Computed values

- Ga3 Ge2 O14 Sr3 Ta1 (space group P321), silicon atom occupying a gallium lattice site, substituted fraction x = 1/6: MACE-MPA-0+D3(BJ) (machine-learned potential) substitution energy -2.2 eV
- Ta3NbPt4Si4 (space group Pm): PET-OMat-S (machine-learned potential) volume 15 Å³ per atom
- F8 Fe2 Hf1 (110) (space group I-42m), 7.0 Å thick: PET-OMat-S (machine-learned potential) surface energy 0.6 J/m²
- Mn1 Se8 Sn2 V1 (space group P-1): PBEsol+DMFT (remark: not the ground state) calculated band gap 0.0 eV
- Cu4 O6 Pb1 Sr1 (space group C2/m): PBEsol+DMFT largest lasting moment of a d shell in the paramagnet 0.793 μB, largest instantaneous moment of a d shell 0.921 μB
- Ga1 Sb1 Ta6 (space group Pm-3), molybdenum atom occupying a tantalum lattice site, substituted fraction x = 1/24: BEEF-vdW density of states within about 0.4 eV of the Fermi level 0.950 states/eV per atom
- CoPt3 (space group Pm-3m), Fe substituting for Co, 1 in 8: HISS density of states within about 0.4 eV of the Fermi level 0.436 states/eV per atom, spin polarisation near the Fermi level 4.04 %, largest spin moment on one atom 3.808 μB
- C40 NbSi2 (0001), 8.8 Å thick: MACE-MPA-0 (machine-learned potential) surface energy 1.9 J/m²
- Hf1 S2 Sn1 Te2 (space group Imma): DFT (PBEsol) density of states within about 0.4 eV of the Fermi level 0.299 states/eV per atom
- MgW2O6 (space group Pmn21): HSE06 hybrid DFT density of states within about 0.4 eV of the Fermi level 0.268 states/eV per atom
- Mg3 Si2 (space group P4/mbm), neutral magnesium self-interstitial, supercell size: 40 atoms: r²SCAN+SOC density of states within about 0.4 eV of the Fermi level 0.284 states/eV per atom
- Hf2 N2 O1 (space group P2_1/m): HSE06 hybrid DFT formation energy -2.2 eV per atom
- La4 Sr1 (110) (space group I4/mmm), 7.8 Å thick: r²SCAN+D3(BJ)+SOC (remark: doubtful: it includes the strain energy of another functional's geometry) surface energy 0.7 J/m²
- Cd1 S1 (101) (space group P4_2/mnm), 10.7 Å thick: HSE06 hybrid DFT ionization potential 6.6 eV [measured: Cd1 S1 (P63mc): ionisation energy = 7.21 eV]
- As1 Sb2 Te6 Tl3 (space group C2/m): DFT (PBEsol) (remark: doubtful: it relaxed to a cell whose proportions differ from the given one's by over 8%) transverse speed of sound in a polycrystal 1.712 km/s, elastic Debye temperature 179.3 K
- stannite-type Cu2ZnGeS4: HLE16 calculated widest gap near the Fermi level 1.347 eV, calculated gap between filled and empty levels 1.347 eV [measured: band gap = 2.25 eV (stannite, 300 K, direct)]
- BaSr2In3 (space group P4/mmm), (110) surface, 8.6 Å film: PET-OMat-S (machine-learned potential) surface energy 0.4 J/m²
- CuPt-ordered In2PAs (11-20), 8.5 Å thick: HSE06@PBE ionization potential 5.4 eV
- TiAg2Al, (110) film, about 8 Å thick: DFT-LDA largest spin moment on one atom 0.760 μB
- Rb5H3Cl2 (space group C2/m): HSE06 hybrid DFT shortest distance between two atoms 2.814 Å
- Si5C7 (space group Pmm2), P substituting for Si (site 4 of 5), 1 in 20: r2SCAN meta-GGA density of states within about 0.4 eV of the Fermi level 0.107 states/eV per atom
- Ag2 Li1 Pt9 (space group P-3m1): r2SCAN meta-GGA density 17.96 g/cm³, mean distance to the nearest neighbour 2.750 Å, lattice constant a 5.561 Å, lattice constant c 6.831 Å, mean distance from Ag to its 12 nearest neighbours 2.796 Å, mean distance from Li to its 12 nearest neighbours 2.759 Å
- Ni1 Si1 Ti1 (space group P-62m): DFT (PBEsol) (remark: without LO-TO splitting) highest zone-center phonon frequency 439 cm⁻¹
- Co1 Cu4 Pt2 (010) (space group Immm), 9.0 Å thick: EAM (force field) surface energy 2.2 J/m²